First-principles data

compound  symmetry  functional  magnetic moment [μB/atom]
Ag3PuCl6  R-3  r2SCAN+U  0.50
monoclinic Sr<sub>2</sub>PtIrO<sub>6</sub>  C2/m, no. 12  DFT (r2SCAN)  0.00
tetragonal V<sub>4</sub>Cr<sub>3</sub>Rh  P4/mmm, no. 123  DFT (r2SCAN)  0.08
orthorhombic WCr<sub>2</sub>B<sub>4</sub>  Immm, no. 71  DFT (r2SCAN)  0.00
triclinic ordered Na<sub>1.5</sub>Li<sub>0.5</sub>NpO<sub>3</sub>  P-1, no. 2  DFT (r2SCAN)  0.00
monoclinic Cs<sub>2</sub>YUSe<sub>4</sub>  P2/m, no. 10  r2SCAN+rVV10  0.38
rhombohedral Li<sub>4</sub>PaPu<sub>3</sub>S<sub>8</sub>  R-3m, no. 166  DFT (r2SCAN)  1.06
orthorhombic Fe<sub>2</sub>(HPO<sub>3</sub>)F<sub>2</sub>  Pnma, no. 62  r2SCAN+U  0.00
monoclinic Ba<sub>2</sub>InIrO<sub>6</sub>  C2/m, no. 12  DFT (r2SCAN)  0.20
KRhUS3  Cmcm  DFT (r2SCAN)  0.17
tetragonal CrCo<sub>2</sub>Pt  P4/mmm, no. 123  DFT (r2SCAN)  0.03
monoclinic manganese(III) hydrogen pyrophosphate (MnHP<sub>2</sub>O<sub>7</sub>)  P2<sub>1</sub>/c, no. 14  r2SCAN+U  0.00
cubic Sr<sub>3</sub>Rh<sub>4</sub>Bi<sub>4</sub>  I-43m, no. 217  r2SCAN+rVV10  0.18
SrLaY2Fe  P4/mmm  DFT (r2SCAN)  0.00
triclinic Yb<sub>2</sub>Cu<sub>3</sub>(TeO<sub>3</sub>)<sub>4</sub>Cl<sub>4</sub>  P-1, no. 2  r2SCAN+rVV10  0.00
monoclinic Ni<sub>8</sub>PtP<sub>2</sub>  Cm, no. 8  DFT (r2SCAN)  0.00
monoclinic FeSi<sub>3</sub>  P2<sub>1</sub>/m, no. 11  DFT (r2SCAN)  0.00
trigonal Cs<sub>3</sub>KCr<sub>2</sub>Br<sub>9</sub>  P-3m1, no. 164  r2SCAN+U+rVV10  0.47
K3MnCr2Se6  C2/m  DFT (r2SCAN)  0.83
tetragonal Rb<sub>2</sub>NiBr<sub>5</sub>  I4mm, no. 107  r2SCAN+U+rVV10  0.12
orthorhombic NiI<sub>2</sub>F<sub>2</sub>  Cmmm, no. 65  r2SCAN+U+rVV10  0.25
K3Np2PuS6  C2/m  r2SCAN+rVV10  1.08
monoclinic NaUGeO<sub>5</sub>  C2/c, no. 15  r2SCAN+U  0.00
hexagonal Fe<sub>7</sub>C<sub>3</sub>  -  DFT (r2SCAN)  1.49
Gd(BF4)3  P63/m  DFT (r2SCAN)  0.44
monoclinic Na<sub>2</sub>MnZr<sub>2</sub>Te<sub>6</sub>  C2/m, no. 12  r2SCAN+rVV10  0.00
tetragonal ScCoNiSi<sub>2</sub>  I-4m2, no. 119  DFT (r2SCAN)  0.23
trigonal C<sub>4</sub>H<sub>12</sub>Cl<sub>9</sub>NW<sub>3</sub>  P-3m1, no. 164  r2SCAN+rVV10  0.00
Fr2CrVS4  Fddd  r2SCAN+rVV10  0.00
monoclinic KNpVO<sub>6</sub>  C2, no. 5  DFT (r2SCAN)  0.11
CuZnRuO4  Imma  r2SCAN+U  0.29
tetragonal ZrTa<sub>4</sub>Ru<sub>5</sub>  P4/mmm, no. 123  DFT (r2SCAN)  0.02